## Pd₇Sn (space group Fm-3m, No. 225)
r²SCAN results
volume per atom: 15.5 Å3/atom

## BaPbZnO₂Br₂ (space group Cm, No. 8)
r²SCAN results
remark: without LO-TO splitting
highest optical phonon frequency at Γ: 632 1/cm

## MoZnInF₆ (space group P312, No. 149)
PET-OMat-S (machine-learned potential) results
minimum optical phonon frequency ω_min at the Γ point (imaginary modes negative): 48.84 1/cm

## LaPd₂GeSi (space group I4mm, No. 107)
r²SCAN results
volumetric mass density: 7.968 g/cc
average nearest-neighbor distance: 2.627 angstrom
unit-cell edge length a: 4.337 angstrom
c-axis lattice parameter: 10.03 angstrom
average Pd-site bond length (4 nearest neighbors): 2.518 angstrom

## RbSc₂Cl₇ (space group Cmmm, No. 65), (001) biaxial strain, ε = -1.5%
r2SCAN+D3(BJ) results
minimum optical phonon frequency ω_min at the Γ point (imaginary modes negative): 30.59 1/cm
average electronic part of the relative permittivity: 3.517
static refractive index n(0) averaged over directions: 1.875

## Ba₄PtP (space group P2/m, No. 10), (010) biaxial strain, ε = -0.5%
HSE results
volume per atom: 48.5 Å3/atom

## ScZnInO₄ (space group Imma, No. 74)
PET-OMat-S (machine-learned potential) results
bulk modulus B_0: 140 GPa

## LaCoIrGe₂ (space group I-4m2, No. 119)
r²SCAN results
volume per atom: 18.0 Å3/atom

## In₂Al₃GaAs₄P₂ (space group Cm, No. 8), at p = 2 GPa
DD-RSH-CAM results
computed E_g^dir: 1.622 eV

## Cu₃Al₂GaS₆ (space group C2/m, No. 12)
GGA-PBEsol results
formation enthalpy: -0.62 eV/atom

## MnP-type PdSi (space group Pnma), -3% biaxial strain in the (001) plane, other dimensions held
TM results
computed E_gap: 0.00 eV
experiment: unstrained PdSi (B31, Pnma): band gap 0 eV (a metal, no gap)

## TiRuNiAl (space group P4mm)
MACE-MPA-0 (machine-learned potential) results
formation enthalpy: -0.65 eV/atom

## BaSr₃Ge₂Se₈ (space group Pm, No. 6)
GGA-PBEsol results
remark: doubtful
effective mass of electrons: 0.29 m0

## MgY₃N (space group Pm-3m, No. 221), lattice parameters set to MgSc₃N values
r²SCAN results
density of states N(E) averaged over approximately E_F ± 0.2 eV: 0.698 states/eV per atom

## V₅Ga (space group Cmmm, No. 65)
r2SCAN+rVV10 results
formation enthalpy: -0.16 eV/atom

## Sc₂SbSe (space group P4/mmm, No. 123)
GGA-PBEsol results
computed E_gap: 0.00 eV

## Zr2CoAl8 (space group P4/mmm)
GGA-PBEsol results
remark: without LO-TO splitting
highest optical phonon frequency at Γ: 394 1/cm

## MnCo₇ (space group Fm-3m, No. 225)
HSE03 results
volume per atom: 12.0 Å3/atom

## Lu₂SbO₂ (space group I4/mmm, No. 139)
MACE-MPA-0 (machine-learned potential) results
minimum optical phonon frequency ω_min at the Γ point (imaginary modes negative): 32.76 1/cm

## K₂Na₂MgZn₃P₄ (space group Fmm2, No. 42), ε_[100] = +2%, uniaxial
HSE results
longest P–X distance (X = first-shell neighbor): 2.590 angstrom
average strain perpendicular to the loading direction: -0.682 %

## InAlGa₂As₄ (space group Cm, No. 8)
GGA-PBEsol results
InAl₃As₄–InGa₃As₄ mixing energy (Cm endmembers as reference): 1.697 meV per atom

## Hf₃Se₄Te₂ (space group C2/m, No. 12), (100) biaxial strain, ε = -4.5%
r2SCAN+D3(BJ) results
minimum optical phonon frequency ω_min at the Γ point (imaginary modes negative): 45.04 1/cm

## ordered Mg₀.₈Zn₀.₂Se (space group R3m, No. 160), ε_[1-100] = -1.5%, uniaxial
GGA-PBEsol results
minimum optical phonon frequency ω_min at the Γ point (imaginary modes negative): 29.59 1/cm

## rock-salt zirconium(IV) carbide
r²SCAN results
unit-cell edge length a: 4.713 angstrom
volumetric mass density: 6.550 g/cc
average nearest-neighbor distance: 2.357 angstrom
experiment: a = 4.68 Å (fcc, pyrolytic deposit), density 6.56 g/cm³ (fcc)